Ba2Pt6GaGe (#166), neutral antisite gallium on the platinum sublattice (Ga_Pt), 30-atom cell, from the pure elements | r²SCAN | energy of formation: 0.5 eV
ZnTa2N4 (#227), neutral nitrogen vacancy defect (v_N), 28-atom cell, from the pure elements | mBEEF (remark: doubtful: it includes the strain energy of another functional's geometry) | energy of formation: 2.7 eV
SrMgPt2Sn (#119), neutral platinum vacancy defect (v_Pt), 25-atom cell, from the pure elements | r2SCAN+SOC (remark: doubtful: it includes the strain energy of another functional's geometry) | energy of formation: 2.1 eV
SrYBS4 (#11), neutral sulfur vacancy defect (v_S) (site 2 of 3), 28-atom cell, from the pure elements | HSE (remark: doubtful: it includes the strain energy of another functional's geometry) | energy of formation: 3.9 eV